Q: What does r²SCAN+rVV10 give for Zn<sub>3</sub>ZrS<sub>5</sub> in Pmn2<sub>1</sub>, #31 (spin-restricted)?
A: The mean atomic volume is 20.3 Å3/atom.

Q: What does DFT (r2SCAN) give for Co<sub>2</sub>Be<sub>2</sub>Al in P4/mmm, #123?
A: The mean atomic volume is 9.5 Å3/atom.

Q: What does r²SCAN+rVV10 give for Au<sub>5</sub>SbS<sub>4</sub> in Cm, #8?
A: The mean atomic volume is 22.9 Å3/atom.

Task: estimate the r²SCAN+rVV10 result for LaLuTe<sub>3</sub> in Pnma, #62.
Answer: mean atomic volume 31.2 Å3/atom

Task: estimate the r²SCAN+rVV10 result for Ru<sub>2</sub>InSb<sub>5</sub> in Pnma, #62.
Answer: mean atomic volume 22.4 Å3/atom

Q: What does DFT (r2SCAN) give for RbHgO in I4/mmm, #139?
A: The mean atomic volume is 27.6 Å3/atom.

Q: What does r²SCANh give for CaTa3O6 in Immm?
A: The mean atomic volume is 12.0 Å3/atom.

Q: What does r²SCAN+rVV10 give for PdGeSb<sub>2</sub>S<sub>6</sub> in C2, #5?
A: The mean atomic volume is 27.5 Å3/atom.

Task: estimate the r²SCAN+rVV10 result for GeSiN<sub>2</sub>S in C2, #5.
Answer: mean atomic volume 14.6 Å3/atom

Q: What does r²SCAN+rVV10 give for Mg<sub>3</sub>(BO<sub>3</sub>)N in R3m, #160 (spin-restricted)?
A: The mean atomic volume is 9.7 Å3/atom.

Q: What does DFT (r2SCAN) give for BaMoS<sub>3</sub> in Pnma, #62?
A: The mean atomic volume is 23.4 Å3/atom.

Q: What does r²SCAN+U+rVV10 give for YBiCoO6 in P-1?
A: The mean atomic volume is 12.4 Å3/atom.

Task: estimate the DFT (r2SCAN) result for Sr<sub>2</sub>Ga<sub>3</sub>Si<sub>4</sub> in C2/m, #12.
Answer: mean atomic volume 22.6 Å3/atom

Task: estimate the DFT (r2SCAN) result for SrCuScF<sub>6</sub> in P-62m, #189.
Answer: mean atomic volume 12.6 Å3/atom

Task: estimate the DFT (r2SCAN) result for ThCuAsSe in Pnma, #62.
Answer: mean atomic volume 22.9 Å3/atom

Q: What does DFT (r2SCAN) give for WFe<sub>3</sub>Co<sub>8</sub>Ga<sub>4</sub> in P4/mmm, #123?
A: The mean atomic volume is 11.8 Å3/atom.